Relaxed structures from a DFT study of these cases:
- an O vacancy with added 2 H near the interface of monoclinic HfO2(001) on amorphous SiO2
- an O vacancy near the interface of monoclinic HfO2(001) on amorphous SiO2

They can include metastable forms and reference structures, such as a clean host or a free molecule. Learned potentials proposed many of the starting structures, and made any amorphous part.

A periodic cell (H2Hf50O177Si39, charge +2), relaxed in r2SCAN:
268
Lattice="11.4649 0 0 0.1224 11.5557 0 0 0 26.6217" pbc="T T T"
O 10.489 1.859 0.11
O 0.526 4.094 0.058
O 2.903 8.654 0.106
O 7.951 8.845 0.101
O 3.445 11.335 0.083
O 1.198 6.742 0.241
O 6.166 4.163 0.291
O 2.791 2.31 0.51
O 9.653 5.331 0.524
O 0.607 9.326 0.526
O 7.464 0.28 0.613
Hf 5.698 11.416 0.63
O 5.491 7.013 0.761
Hf 3.576 6.795 0.946
Hf 10.011 9.037 0.968
Hf 0.787 2.258 1.209
Hf 7.769 4.523 1.226
Hf 4.73 3.206 1.35
Hf 9.136 0.808 1.391
Hf 2.421 10.123 1.541
Hf 0.138 5.599 1.576
Hf 6.842 8.022 1.664
O 1.195 0.334 1.775
O 8.324 2.722 1.815
O 3.622 4.917 1.757
O 5.859 9.757 1.88
O 10.65 7.381 2.018
O 5.488 1.485 2.357
O 10.147 10.721 2.417
O 0.926 3.799 2.545
O 7.769 6.198 2.466
O 3.305 8.383 2.579
O 10.829 1.779 2.748
O 8.629 8.704 2.729
O 6.312 4.065 2.814
O 1.68 6.298 2.837
O 3.862 10.999 2.781
O 3.558 2.882 3.227
O 10.329 5.139 3.237
O 8.148 0.587 3.278
O 1.261 9.766 3.283
O 5.91 7.621 3.497
Hf 0.233 0.031 3.642
Hf 7.161 2.331 3.655
Hf 2.644 4.649 3.676
Hf 9.514 7.002 3.701
Hf 4.854 9.384 3.726
Hf 3.996 1.088 4.002
Hf 10.88 3.385 4.14
Hf 6.341 5.729 4.148
Hf 1.786 7.961 4.112
Hf 8.697 10.341 4.083
O 1.954 0.837 4.403
O 8.875 3.055 4.529
O 4.339 5.447 4.466
O 6.681 10.067 4.461
O 11.241 7.585 4.588
O 5.884 1.356 5.033
O 1.324 3.673 5.103
O 8.239 5.967 5.127
O 10.572 10.581 5.064
O 3.663 8.287 5.158
O 4.392 10.76 5.345
O 11.168 1.506 5.357
O 6.619 3.83 5.37
O 2.077 6.117 5.42
O 8.969 8.432 5.393
O 3.617 2.082 5.908
O 1.386 9.003 5.932
O 8.308 11.374 5.923
O 10.519 4.448 5.956
O 5.981 6.651 6.052
Hf 1.62 1.78 6.258
Hf 8.507 4.109 6.318
Hf 3.95 6.423 6.341
Hf 10.877 8.675 6.333
Hf 6.311 11.011 6.261
Hf 9.931 0.457 6.704
Hf 5.342 2.806 6.673
Hf 3.126 9.704 6.715
Hf 0.794 5.11 6.758
Hf 7.717 7.402 6.774
O 2.122 11.476 7.019
O 4.377 4.585 7.105
O 6.764 9.195 7.123
O 9.051 2.311 7.187
O 11.354 6.913 7.275
O 6.264 1.115 7.655
O 1.665 3.412 7.711
O 10.907 10.329 7.663
O 8.607 5.716 7.79
O 4.024 8.018 7.765
O 4.816 10.586 7.922
O 0.124 1.339 7.993
O 7.044 3.693 7.96
O 2.463 5.981 8.033
O 9.377 8.245 8.08
O 8.829 0.123 8.534
O 4.335 2.505 8.535
O 2.034 9.36 8.526
O 11.138 4.744 8.639
O 6.679 7.107 8.675
Hf 7.925 1.927 8.869
Hf 3.372 4.283 8.923
Hf 5.683 8.877 8.93
Hf 1.117 11.155 8.864
Hf 10.282 6.587 9.058
Hf 4.786 0.662 9.23
Hf 0.213 2.942 9.342
Hf 7.131 5.279 9.371
Hf 2.54 7.6 9.421
Hf 9.381 9.887 9.369
O 2.754 0.38 9.575
O 5.14 5.001 9.806
O 7.397 9.556 9.804
O 9.673 2.369 10.01
O 0.549 7.153 9.989
O 11.244 10.258 10.227
O 6.661 0.886 10.255
O 2.051 3.261 10.269
O 4.441 7.818 10.379
O 7.364 3.398 10.476
O 8.997 5.494 10.45
O 5.111 10.307 10.531
O 0.518 1.122 10.638
O 2.875 5.667 10.604
O 9.747 8.034 10.843
O 4.427 1.66 11.036
O 2.104 8.857 11.104
O 8.973 10.979 11.188
O 11.273 3.965 11.262
Hf 2.476 1.32 11.396
Hf 9.249 3.754 11.441
O 6.776 6.26 11.516
Hf 4.774 6.01 11.573
Hf 7.011 10.533 11.631
Hf 10.585 0.134 11.757
Hf 6.243 2.24 11.814
Hf 0.216 8.266 11.752
Hf 3.805 9.557 11.924
Hf 1.616 4.645 11.971
O 2.777 11.19 12.285
O 5.165 3.955 12.443
Hf 8.387 7.202 12.415
O 1.522 6.846 12.588
O 7.538 8.899 12.55
O 11.339 10.092 12.723
O 2.628 2.953 12.776
O 7.179 0.659 12.873
O 7.966 2.93 12.891
O 4.03 7.741 12.963
O 5.299 10.621 13.094
O 3.394 5.365 13.193
O 10.522 7.028 13.208
O 9.491 4.771 13.351
O 0.373 0.679 13.471
O 4.91 1.781 13.539
Si 4.074 3.287 13.499
Si 8.486 1.472 13.619
Si 2.811 6.84 13.587
O 0.601 4.76 13.674
H 8.764 4.547 13.952
H 0.374 1.41 14.102
Si 10.79 5.622 14.062
O 1.598 9.365 14.146
Si 4.946 0.233 14.213
O 8.022 6.723 14.342
Si 0.523 10.681 14.285
O 3.516 0.065 14.89
O 3.905 3.599 15.029
O 10.558 10.338 15.006
O 2.476 7.152 15.128
O 8.1 1.687 15.224
O 6.014 0.229 15.4
O 10.626 5.439 15.641
Si 1.869 8.592 15.584
O 1.249 11.387 15.648
Si 8.131 7.197 15.891
O 9.25 8.355 15.995
Si 2.761 11.123 16.148
Si 6.826 1.367 16.223
O 0.435 8.488 16.293
Si 10.486 9.325 16.264
O 6.707 7.703 16.408
O 2.92 9.514 16.381
O 5.916 2.71 16.465
Si 4.525 3.565 16.518
O 4.677 5.124 16.883
O 8.606 6.058 16.972
Si 10.126 5.553 17.203
O 3.38 2.918 17.442
O 3.103 0.303 17.483
O 4.473 7.683 17.625
O 10.307 10.152 17.606
O 7.181 0.718 17.656
Si 5.998 8.25 17.752
O 6.31 9.829 17.786
O 11.188 6.561 17.894
O 2.401 6.058 18.003
Si 4.017 6.155 17.957
O 10.123 4.263 18.202
Si 2.925 1.663 18.343
Si 7.003 11.011 18.662
O 1.377 1.762 18.762
Si 1.031 6.316 18.84
O 6.549 7.641 19.159
Si 10.038 10.503 19.151
O 8.428 10.616 19.34
O 4.715 5.731 19.353
O 10.701 0.309 19.495
O 3.914 1.629 19.598
O 0.659 5.025 19.742
O 1.251 7.632 19.718
Si 10.714 4.213 19.754
O 5.909 11.32 19.805
Si 0.336 1.391 19.956
Si 6.008 6.411 20.06
O 10.686 9.333 20.066
O 10.965 2.723 20.276
O 7.238 5.394 20.269
O 1.8 10.034 20.492
Si 4.788 0.735 20.616
Si 0.683 8.851 20.583
O 9.704 4.883 20.823
O 1.192 0.902 21.253
O 5.783 1.717 21.411
Si 8.242 4.991 21.477
O 5.451 6.834 21.528
O 3.815 11.484 21.528
Si 2.222 11.149 21.609
O 5.183 4.192 21.991
O 7.709 3.56 22.081
O 0.54 8.412 22.133
Si 6.206 2.974 22.31
Si 5.017 5.693 22.591
O 8.238 6.161 22.628
O 3.527 5.831 23.133
O 1.776 10.537 23.063
Si 0.775 9.294 23.459
O 6.034 2.421 23.837
O 5.99 5.81 23.882
Si 7.388 6.584 23.958
O 10.826 9.815 24.018
O 7.124 8.152 24.235
O 10.122 0.707 24.334
O 11.198 3.007 24.418
O 1.73 4.625 24.384
O 8.304 10.398 24.494
O 3.516 1.431 24.573
Si 3.227 5.156 24.577
O 1.361 8.351 24.628
O 10.752 5.543 24.757
Si 9.822 10.771 24.815
Si 4.81 2.413 24.866
O 4.169 3.883 24.953
Si 0.333 4.364 25.063
Si 11.077 1.631 25.202
O 8.173 6.025 25.273
Si 7.289 9.396 25.269
O 1.117 1.102 25.68
O 3.455 6.204 25.732
O 5.959 10.191 25.699
Si 9.702 6.236 25.762
Si 2.754 1.106 25.966
O 10.156 7.743 26.017
Si 1.401 8.217 26.22
O 5.228 1.822 26.344
O 9.976 10.79 26.442

A periodic cell (H2Hf50O177Si39, charge +2), relaxed in r2SCAN:
268
Lattice="11.4649 0 0 0.1224 11.5557 0 0 0 26.6217" pbc="T T T"
O 0.532 4.098 0.038
O 10.481 1.862 0.093
O 2.89 8.659 0.089
O 7.941 8.857 0.098
O 3.439 11.336 0.08
O 1.192 6.745 0.216
O 6.141 4.171 0.29
O 2.779 2.31 0.507
O 9.647 5.313 0.526
O 0.593 9.326 0.512
O 7.446 0.278 0.614
Hf 5.678 11.416 0.647
O 5.483 7.018 0.735
Hf 3.57 6.796 0.912
Hf 9.999 9.034 0.957
Hf 0.777 2.254 1.198
Hf 7.754 4.515 1.216
Hf 9.124 0.805 1.381
Hf 4.715 3.206 1.36
Hf 2.409 10.118 1.533
Hf 0.135 5.598 1.563
O 3.608 4.924 1.747
Hf 6.833 8.014 1.655
O 1.186 0.33 1.768
O 8.305 2.713 1.804
O 5.853 9.747 1.879
O 10.638 7.374 2
O 5.475 1.477 2.363
O 10.135 10.714 2.405
O 0.916 3.792 2.533
O 7.756 6.187 2.455
O 3.294 8.372 2.563
O 10.815 1.772 2.731
O 8.619 8.695 2.712
O 6.299 4.053 2.813
O 1.662 6.291 2.833
O 3.858 10.991 2.77
O 3.543 2.875 3.224
O 10.327 5.134 3.229
O 8.14 0.579 3.275
O 1.254 9.758 3.274
O 5.894 7.601 3.485
Hf 0.218 0.022 3.63
Hf 7.146 2.317 3.656
Hf 2.628 4.643 3.671
Hf 9.502 6.99 3.685
Hf 4.841 9.369 3.72
Hf 3.985 1.077 4.002
Hf 10.864 3.375 4.127
Hf 6.327 5.713 4.145
Hf 1.779 7.952 4.105
Hf 8.679 10.326 4.073
O 1.944 0.818 4.398
O 8.861 3.052 4.51
O 4.328 5.416 4.472
O 6.665 10.052 4.453
O 11.232 7.586 4.561
O 5.874 1.335 5.036
O 1.313 3.655 5.098
O 8.227 5.948 5.115
O 10.557 10.563 5.051
O 3.656 8.264 5.154
O 11.152 1.486 5.332
O 4.379 10.743 5.338
O 6.606 3.806 5.379
O 2.067 6.096 5.418
O 8.95 8.411 5.362
O 3.606 2.072 5.904
O 1.377 8.99 5.927
O 8.293 11.338 5.922
O 10.507 4.413 5.952
O 5.967 6.624 6.047
Hf 1.605 1.764 6.247
Hf 8.493 4.085 6.316
Hf 3.94 6.386 6.347
Hf 10.861 8.658 6.307
Hf 6.294 10.993 6.261
Hf 9.917 0.441 6.688
Hf 5.328 2.779 6.688
Hf 3.124 9.676 6.713
Hf 0.784 5.08 6.756
Hf 7.708 7.377 6.754
O 2.137 11.464 7.022
O 4.383 4.562 7.137
O 6.739 9.161 7.104
O 9.001 2.272 7.155
O 11.322 6.877 7.223
O 6.244 1.087 7.667
O 1.668 3.383 7.716
O 10.898 10.313 7.653
O 8.587 5.69 7.777
O 4.027 7.986 7.764
O 0.115 1.328 7.946
O 4.803 10.562 7.919
O 7.03 3.666 7.983
O 2.461 5.945 8.037
O 9.365 8.238 8.014
O 8.834 0.106 8.529
O 4.313 2.469 8.548
O 2.046 9.335 8.52
O 11.128 4.702 8.625
O 6.673 7.073 8.68
Hf 1.121 11.144 8.837
Hf 7.91 1.894 8.868
Hf 3.345 4.241 8.949
Hf 5.681 8.847 8.914
Hf 10.252 6.552 9.005
Hf 4.746 0.629 9.257
Hf 0.206 2.902 9.337
Hf 9.391 9.85 9.328
Hf 7.082 5.242 9.387
Hf 2.532 7.574 9.415
O 2.746 0.323 9.617
O 7.419 9.554 9.754
O 9.65 2.437 9.923
O 5.11 4.943 9.861
O 0.556 7.08 9.885
O 11.304 10.087 10.19
O 6.644 0.851 10.277
O 2.03 3.203 10.298
O 8.956 5.461 10.44
O 4.451 7.765 10.392
O 0.488 0.98 10.542
O 7.315 3.355 10.525
O 5.143 10.262 10.504
O 2.857 5.619 10.645
O 9.699 7.938 10.7
O 4.387 1.629 11.078
O 2.112 8.795 11.117
O 9.005 11.026 11.178
O 11.265 3.924 11.279
Hf 9.257 3.745 11.405
Hf 2.362 1.244 11.466
O 6.74 6.182 11.549
Hf 4.731 5.977 11.627
Hf 7.049 10.499 11.588
Hf 0.165 8.139 11.668
Hf 6.189 2.187 11.811
Hf 10.855 11.313 11.787
Hf 3.845 9.49 11.887
Hf 1.621 4.594 12.031
O 2.919 11.144 12.301
Hf 8.392 7.142 12.35
O 7.573 8.852 12.447
O 5.143 3.848 12.57
O 1.487 6.831 12.615
O 11.002 9.662 12.723
O 2.62 2.898 12.8
O 8.065 2.799 12.88
O 7.168 0.596 12.955
O 4.026 7.735 12.988
O 10.476 6.875 13.056
O 5.408 10.507 13.07
O 0.513 0.663 13.197
O 3.358 5.402 13.27
O 9.427 4.705 13.369
H 9.634 0.952 13.546
O 4.839 1.595 13.615
Si 4.053 3.094 13.564
Si 2.766 6.888 13.614
O 0.571 4.713 13.702
Si 8.275 1.461 13.797
H 8.751 4.421 13.996
Si 10.739 5.562 14.032
Si 5.02 0.033 14.258
O 8.091 6.832 14.324
O 1.567 9.862 14.287
Si 0.768 11.305 14.529
O 3.854 11.08 15.035
O 3.812 3.464 15.07
O 2.339 7.435 15.072
O 10.747 10.969 15.12
O 6.099 0.19 15.44
O 8.043 1.756 15.364
Si 1.612 8.816 15.545
O 8.967 9.015 15.496
O 10.542 5.449 15.614
O 1.476 0.457 15.739
Si 8.192 7.597 15.745
O 11.53 8.582 15.932
Si 10.327 9.686 16.034
Si 6.757 1.36 16.34
O 6.724 7.837 16.345
Si 2.874 11.166 16.308
O 5.851 2.697 16.512
Si 4.481 3.583 16.53
O 4.692 5.165 16.741
O 2.422 9.639 16.693
O 8.955 6.813 16.966
Si 10.252 5.877 17.164
O 3.442 0.375 17.531
O 10.157 10.195 17.533
O 3.391 3.023 17.565
O 4.546 7.71 17.628
O 0.07 6.671 17.723
Si 6.068 8.289 17.748
O 7.128 0.762 17.78
Si 4.156 6.157 17.919
O 6.317 9.871 17.854
O 2.572 6.018 18.098
O 10.025 4.66 18.235
Si 3.04 1.693 18.405
O 1.471 1.616 18.726
Si 1.194 6.374 18.847
Si 6.988 11.028 18.77
O 6.665 7.64 19.12
Si 10.027 10.516 19.105
O 4.955 5.646 19.226
O 10.704 0.317 19.439
O 8.431 10.639 19.412
O 3.982 1.723 19.694
Si 10.718 4.348 19.711
O 0.674 5.129 19.735
O 1.387 7.692 19.734
Si 0.338 1.415 19.872
O 10.742 9.324 19.939
O 5.883 11.303 19.91
O 10.981 2.79 19.983
Si 6.144 6.399 20.022
O 7.386 5.422 20.3
Si 0.728 8.906 20.544
O 1.795 10.135 20.491
Si 4.799 0.771 20.709
O 9.805 4.859 20.943
O 1.12 0.992 21.245
O 5.851 1.696 21.499
O 5.477 6.81 21.45
O 3.641 0.024 21.594
Si 8.327 5.001 21.55
Si 2.165 11.248 21.627
O 5.229 4.185 21.966
O 7.756 3.579 22.143
O 0.529 8.479 22.093
Si 6.253 2.989 22.358
Si 5.038 5.694 22.54
O 8.287 6.182 22.686
O 3.543 5.823 23.076
O 1.698 10.618 23.067
Si 0.736 9.336 23.442
O 5.99 5.831 23.844
O 6.057 2.472 23.891
Si 7.385 6.599 23.983
O 10.768 9.806 24
O 7.117 8.167 24.245
O 10.118 0.711 24.322
O 1.707 4.693 24.349
O 11.228 3.001 24.398
Si 3.221 5.182 24.535
O 8.267 10.431 24.498
O 3.521 1.439 24.574
O 1.339 8.392 24.605
O 10.707 5.518 24.748
Si 9.793 10.784 24.807
Si 4.803 2.436 24.883
O 4.136 3.896 24.934
Si 0.329 4.372 25.045
Si 11.08 1.63 25.189
O 8.134 6.028 25.315
Si 7.268 9.415 25.276
O 1.115 1.094 25.674
O 3.459 6.236 25.683
O 5.932 10.195 25.709
Si 9.68 6.223 25.769
Si 2.752 1.107 25.962
O 10.14 7.731 26.011
Si 1.388 8.226 26.197
O 5.21 1.833 26.36
O 9.961 10.794 26.432

A periodic cell (H2Hf50O177Si39, charge +2), relaxed in r2SCAN:
268
Lattice="11.4649 0 0 0.1224 11.5557 0 0 0 26.6217" pbc="T T T"
O 0.514 4.053 0.016
O 10.443 1.811 0.07
O 2.835 8.62 0.064
O 7.895 8.827 0.097
O 3.4 11.29 0.077
O 1.132 6.709 0.187
O 6.059 4.136 0.267
O 2.728 2.263 0.493
O 9.624 5.251 0.539
O 0.541 9.284 0.489
O 7.402 0.227 0.591
Hf 5.629 11.374 0.631
O 5.415 6.98 0.728
Hf 3.503 6.753 0.901
Hf 9.945 8.995 0.947
Hf 0.728 2.206 1.189
Hf 7.681 4.478 1.181
Hf 9.067 0.773 1.366
Hf 4.647 3.165 1.355
Hf 2.345 10.069 1.522
Hf 0.083 5.555 1.553
Hf 6.765 7.98 1.645
O 3.532 4.877 1.733
O 1.133 0.289 1.768
O 8.234 2.672 1.772
O 5.773 9.709 1.862
O 10.58 7.333 1.99
O 5.403 1.425 2.349
O 7.686 6.143 2.422
O 10.065 10.673 2.38
O 0.844 3.745 2.521
O 3.218 8.325 2.544
O 10.751 1.722 2.723
O 8.552 8.65 2.706
O 6.225 4.006 2.782
O 1.597 6.246 2.824
O 3.772 10.935 2.784
O 3.458 2.82 3.211
O 10.271 5.093 3.223
O 1.167 9.703 3.249
O 8.075 0.54 3.258
O 5.827 7.562 3.473
Hf 7.059 2.266 3.635
Hf 0.262 11.523 3.626
Hf 2.543 4.59 3.668
Hf 9.429 6.941 3.67
Hf 4.76 9.321 3.721
Hf 3.894 1.026 4.001
Hf 10.784 3.327 4.119
Hf 6.244 5.663 4.117
Hf 1.697 7.908 4.095
Hf 8.594 10.285 4.063
O 1.858 0.737 4.422
O 4.243 5.371 4.447
O 6.578 10.026 4.428
O 8.776 3.008 4.48
O 11.151 7.53 4.562
O 5.783 1.288 5.019
O 10.471 10.52 5.045
O 1.227 3.6 5.093
O 8.135 5.902 5.078
O 3.56 8.219 5.135
O 11.07 1.44 5.348
O 6.506 3.75 5.345
O 1.978 6.042 5.412
O 8.868 8.364 5.358
O 4.29 10.69 5.351
O 3.507 2.016 5.888
O 10.409 4.362 5.938
O 1.28 8.966 5.908
O 8.202 11.281 5.915
O 5.874 6.552 6.024
Hf 1.514 1.696 6.27
Hf 8.393 4.026 6.287
Hf 3.85 6.321 6.33
Hf 10.772 8.597 6.308
Hf 6.2 10.947 6.26
Hf 9.821 0.394 6.694
Hf 5.228 2.722 6.673
Hf 0.683 5.015 6.748
Hf 7.605 7.331 6.726
Hf 3.017 9.63 6.717
O 8.892 2.218 7.131
O 4.247 4.489 7.117
O 6.592 9.095 7.051
O 2.072 11.431 7.101
O 11.245 6.825 7.231
O 6.118 1.028 7.654
O 1.552 3.315 7.72
O 8.474 5.639 7.723
O 3.896 7.927 7.73
O 10.799 10.249 7.665
O 6.917 3.605 7.937
O 11.472 1.24 7.993
O 2.337 5.876 8.037
O 9.273 8.17 8.019
O 4.686 10.502 7.954
O 8.728 0.059 8.517
O 4.165 2.386 8.527
O 1.9 9.254 8.514
O 11.036 4.651 8.611
O 6.552 7.031 8.632
Hf 7.799 1.853 8.869
Hf 3.204 4.157 8.948
Hf 5.556 8.781 8.884
Hf 1.004 11.078 8.914
Hf 10.136 6.473 9.007
Hf 4.616 0.579 9.279
Hf 6.983 5.189 9.324
Hf 9.339 9.811 9.299
Hf 0.055 2.834 9.371
Hf 2.357 7.484 9.374
O 7.33 9.502 9.629
O 2.638 0.144 9.771
O 4.971 4.947 9.767
O 9.512 2.377 9.896
O 0.399 7.041 9.948
O 6.509 0.83 10.256
O 1.905 3.107 10.331
O 8.829 5.401 10.333
O 4.256 7.732 10.328
O 11.164 10.059 10.254
O 7.134 3.365 10.486
O 0.381 0.929 10.634
O 2.707 5.546 10.647
O 5.065 10.17 10.569
O 9.544 7.926 10.78
O 4.221 1.643 11.055
O 1.934 8.804 11.104
O 11.107 3.833 11.243
O 8.898 10.976 11.15
Hf 9.047 3.699 11.44
Hf 7.02 10.413 11.43
Hf 4.641 5.926 11.528
O 6.619 6.181 11.47
Hf 2.297 1.175 11.583
Hf 11.442 8.137 11.734
Hf 6.002 2.175 11.816
Hf 3.632 9.367 11.8
Hf 10.686 11.4 11.927
Hf 1.421 4.523 12.009
O 5.046 3.99 12.425
Hf 8.259 7.08 12.375
O 7.261 8.774 12.416
O 3.189 11.133 12.46
O 7.883 2.366 12.626
O 1.389 6.789 12.636
O 10.993 9.735 12.828
O 6.089 0.105 12.862
O 2.546 2.952 12.88
O 3.906 7.674 12.966
H 8.431 1.692 13.131
O 9.114 4.809 13.112
O 10.361 6.915 13.11
O 0.745 0.601 13.16
O 3.247 5.295 13.323
O 9.548 0.845 13.545
Si 3.949 3.497 13.587
O 0.305 4.651 13.625
Si 2.664 6.808 13.619
O 4.81 1.959 13.69
Si 10.402 5.437 13.912
Si 5.379 0.528 14.262
O 1.665 9.746 14.261
O 8.067 7.002 14.375
Si 1.109 11.267 14.457
O 4.444 11.084 14.951
Si 9.951 1.182 15.064
O 2.327 7.349 15.112
H 11.016 2.165 15.243
O 4.067 3.757 15.15
O 11.013 11.206 15.334
O 6.519 0.698 15.364
O 9.244 9.102 15.439
O 10.253 5.258 15.521
O 1.943 0.393 15.556
Si 1.834 8.81 15.602
Si 8.35 7.736 15.768
O 8.758 1.558 16.09
O 0.353 8.866 16.249
Si 10.489 9.773 16.18
Si 3.361 11.142 16.164
Si 7.154 1.598 16.532
O 6.33 3.014 16.505
O 6.943 8.03 16.471
O 2.899 9.617 16.515
Si 4.851 3.742 16.559
O 4.968 5.313 16.883
Si 10.299 5.815 17.043
O 9.189 6.991 16.962
O 3.746 0.396 17.441
O 0.291 6.438 17.379
O 3.828 3.011 17.572
O 10.05 10.333 17.586
O 4.726 7.826 17.724
Si 6.243 8.406 17.869
O 7.01 0.955 17.997
Si 4.319 6.277 18.014
O 6.482 9.994 17.953
O 2.729 6.121 18.131
O 10.033 4.736 18.25
Si 3.299 1.696 18.338
O 1.7 1.666 18.585
Si 1.251 6.434 18.686
Si 7.038 11.162 18.92
Si 10.077 10.716 19.164
O 10.873 0.471 19.288
O 6.802 7.742 19.252
O 5.03 5.781 19.368
O 1.252 7.857 19.434
O 8.517 10.909 19.55
Si 0.553 1.519 19.746
O 4.067 1.645 19.73
Si 10.787 4.438 19.697
O 0.682 5.324 19.709
O 11.231 2.908 19.873
O 10.765 9.529 20.004
Si 6.255 6.494 20.14
O 5.929 11.232 20.081
O 7.475 5.475 20.364
Si 0.759 8.975 20.472
O 1.885 10.151 20.458
Si 4.844 0.743 20.813
O 9.865 4.803 20.977
O 1.257 1.04 21.138
O 5.894 1.699 21.557
Si 8.393 4.984 21.605
O 5.59 6.861 21.581
Si 2.205 11.263 21.615
O 3.68 0.018 21.695
O 5.273 4.2 21.953
O 0.607 8.453 22.001
O 7.793 3.567 22.176
Si 6.279 3.006 22.398
Si 5.065 5.687 22.577
O 8.331 6.132 22.773
O 1.632 10.634 23.017
O 3.55 5.807 23.061
Si 0.71 9.31 23.377
O 6.042 2.501 23.928
O 5.992 5.75 23.903
O 10.715 9.75 23.895
Si 7.372 6.542 24.037
O 10.101 0.654 24.291
O 1.645 4.712 24.297
O 7.089 8.109 24.263
O 11.226 2.943 24.38
Si 3.17 5.162 24.508
O 8.232 10.379 24.468
O 3.495 1.394 24.565
O 1.295 8.386 24.567
O 10.637 5.446 24.744
Si 9.767 10.721 24.76
Si 4.759 2.415 24.885
O 4.051 3.856 24.908
Si 0.296 4.329 25.027
Si 11.054 1.573 25.171
Si 7.234 9.38 25.27
O 8.081 5.973 25.392
O 1.082 1.025 25.657
O 3.407 6.207 25.664
O 5.894 10.16 25.684
Si 9.647 6.166 25.788
Si 2.716 1.058 25.951
O 10.094 7.682 25.995
Si 1.334 8.191 26.165
O 5.158 1.799 26.356
O 9.934 10.729 26.383
